DFT results

At the r2SCAN+rVV10 level, LaThI6 (Pm) shows a ΔEf of -1.54 eV atom⁻¹.

According to r²SCAN, FeF3 (P6322) has a ΔEf of -2.60 eV atom⁻¹. Experimentally, FeF3 (trigonal, R-3c) has a formation enthalpy of -1042 kJ/mol.

At the r²SCAN level, LuRh3Tl2 intermetallic (P-3m1, trigonal) shows a volume of 17.7 Å^3/atom.

At the r²SCAN level, NiTe3 (nickel telluride) (P-3m1, trigonal) (without spin polarization) shows a ΔEf of 0.06 eV atom⁻¹.